{"formula": "hexagonal Al4SiC4", "case": "(0001) biaxial strain, ε∥ = +1.5%, ε⊥ = 0", "xc": "r2SCAN", "remark": "without LO-TO splitting", "highest Γ-point phonon frequency [cm⁻¹]": 909}
{"formula": "Ta2Co", "sg": "I4/mcm", "xc": "vdW-DF-cx", "remark": "without LO-TO splitting", "highest Γ-point phonon frequency [cm⁻¹]": 343}
{"formula": "La5Ag", "sg": "P4/mmm", "case": "+3% biaxial strain in the (110) plane, other dimensions held", "xc": "r2SCAN", "remark": "without LO-TO splitting", "highest Γ-point phonon frequency [cm⁻¹]": 90}
{"formula": "Sc2YGaN4", "sg": "C2/m", "xc": "PET-OMat-S (machine-learned potential)", "remark": "without LO-TO splitting", "highest Γ-point phonon frequency [cm⁻¹]": 615}
{"formula": "Ga4In2PAs5", "sg": "P3m1", "xc": "r2SCAN", "remark": "without LO-TO splitting", "highest Γ-point phonon frequency [cm⁻¹]": 360}
{"formula": "Ca2Fe2Ge2C", "sg": "C2/m", "xc": "PBEsol", "remark": "without LO-TO splitting", "highest Γ-point phonon frequency [cm⁻¹]": 877}
{"formula": "GaCuI4", "sg": "I-4", "case": "at 1.5 GPa", "xc": "PBEsol", "remark": "without LO-TO splitting", "highest Γ-point phonon frequency [cm⁻¹]": 216}
{"formula": "Al2BPAs2", "sg": "P3m1", "xc": "r2SCAN", "remark": "without LO-TO splitting", "highest Γ-point phonon frequency [cm⁻¹]": 658}
{"formula": "CrB-type ZrSi", "xc": "PET-OMat-S (machine-learned potential)", "remark": "without LO-TO splitting", "highest Γ-point phonon frequency [cm⁻¹]": 385}
{"formula": "LuRbO2", "sg": "P63/mmc", "xc": "r2SCAN", "remark": "without LO-TO splitting", "highest Γ-point phonon frequency [cm⁻¹]": 500}
{"formula": "ZrSeTe", "sg": "C2/m", "case": "uniaxial strain ∥ [100]: +1.6%", "xc": "r²SCAN+rVV10", "remark": "without LO-TO splitting", "highest Γ-point phonon frequency [cm⁻¹]": 237}
{"formula": "Cu3Ag2Ta", "sg": "P4mm", "xc": "r2SCAN", "remark": "without LO-TO splitting", "highest Γ-point phonon frequency [cm⁻¹]": 220}